When Ti3Al2Cu in P-3m1 is calculated with r²SCAN, the density is 4.665 g/cm³, the mean distance to the nearest neighbour is 2.697 Å, the lattice constant a is 4.439 Å, the lattice constant c is 5.446 Å and the mean distance from the Al site to its 11 nearest neighbours is 2.837 Å.
When Ni3AuSn2 in P3m1 is calculated with r²SCAN, the density is 10.21 g/cm³, the mean distance to the nearest neighbour is 2.586 Å, the lattice constant a is 5.171 Å and the lattice constant c is 8.576 Å.